{"compound": "gas-phase ligand-exchange reaction PtCl2(CO)2 + SiH2I2 → PtClI(CO)2 + SiH2ClI", "method": "ωB97X-D3(BJ)", "length of the new platinum–iodine bond in the first reaction product [Å]": 2.57, "Mayer bond order (MBO) of the newly formed Pt–I bond in the first product": 0.82, "partial atomic charge (Hirshfeld) on Pt in product 1 [e]": 0.28, "length of the newly formed Si–Cl bond in the second product [Å]": 2.04, "Mayer bond order of the second product's new silicon–chlorine bond": 1.18, "net charge on Si in the second product from Hirshfeld population analysis [e]": 0.30}